{"formula": "RbNa3Ag2Bi2", "sg": "Pm", "xc": "r2SCAN+rVV10", "electron occupation of the 4p subshell per rubidium atom": 6.0, "Rb 4p-band center vs. VBM (occupied states) [eV]": -11.68, "electron occupation of the 4d subshell per silver atom": 9.9, "Ag 4d-band center vs. VBM (occupied states) [eV]": -4.15, "electron occupation of the 6s subshell per bismuth atom": 1.8, "Bi 6s-band center vs. VBM (occupied states) [eV]": -10.01}
{"formula": "WK3Br2Cl6", "sg": "C2/m", "xc": "r2SCAN+U+rVV10", "electron occupation of the 3p subshell per potassium atom": 6.0, "K 3p-band center vs. VBM (occupied states) [eV]": -12.18, "electron occupation of the 5d subshell per tungsten atom": 4.1, "electron occupation of the 4p subshell per bromine atom": 5.8, "Br 4p-band center vs. VBM (occupied states) [eV]": -0.33, "electron occupation of the 3p subshell per chlorine atom": 5.4}
{"formula": "PbK2GeBr6", "sg": "R3", "xc": "r2SCAN+rVV10", "electron occupation of the 3p subshell per potassium atom": 6.0, "K 3p-band center vs. VBM (occupied states) [eV]": -13.38, "electron occupation of the 6s subshell per lead atom": 2.0, "Pb 6s-band center vs. VBM (occupied states) [eV]": -7.39, "electron occupation of the 6p subshell per lead atom": 1.4, "electron occupation of the 4s subshell per germanium atom": 1.9}
{"formula": "MnYb2Se4", "sg": "Fd-3m", "xc": "r2SCAN+rVV10", "electron occupation of the 5d subshell per ytterbium atom": 1.9, "electron occupation of the 4f subshell per ytterbium atom": 13.3, "occupied Yb 4f band center relative to the Fermi level [eV]": -1.41, "electron occupation of the 3d subshell per manganese atom": 5.3, "occupied Mn 3d band center relative to the Fermi level [eV]": -2.76, "electron occupation of the 4p subshell per selenium atom": 4.7}